Calculated properties

Na2BSO4F3 (P-1) / r2SCAN meta-GGA / bulk modulus: 30 GPa
AlPt2Sc4 (R-3m) / r2SCAN meta-GGA / bulk modulus: 108 GPa
ZnCu2Ba (R-3m) / r2SCAN meta-GGA / bulk modulus: 52 GPa
Cd5TeSe4 (P3m1) / r²SCAN+rVV10 / bulk modulus: 51 GPa
Y3Mg3Pd2Ag (P-62m) / r2SCAN meta-GGA / bulk modulus: 71 GPa
ErHCl (R-3m) / r²SCAN+rVV10 / bulk modulus: 39 GPa
InNi2SbO6 (R3) / r²SCAN+U / bulk modulus: 186 GPa
GaInCu6 (Pmm2) / r2SCAN meta-GGA / bulk modulus: 136 GPa